First-principles data

crystal	method	remark	result
amorphous Ta85Si15 oxide	r2SCAN with HSE06's shift	a learned potential made the glass	calculated band gap energy by the Tauc method 4.702 eV; refractive index at 633 nm 2.034
amorphous germanium-arsenic-selenium-sulfur (40 at.% Ge, 13 at.% As, 23 at.% Se and 24 at.% S)	r2SCAN with HSE06's shift	a learned potential made the glass; this method failed a lab check: Tauc gap, between like materials	calculated band gap energy by the Tauc method 1.183 eV
amorphous Hf51La49 oxide	r2SCAN with HSE06's shift	a learned potential made the glass	calculated band gap energy by the Tauc method 5.445 eV; refractive index at 633 nm 2.067
a-Si32.5B7.6O27N32.9	r2SCAN with HSE06's shift	a learned potential made the glass	calculated band gap energy by the Tauc method 4.951 eV; refractive index at 633 nm 1.787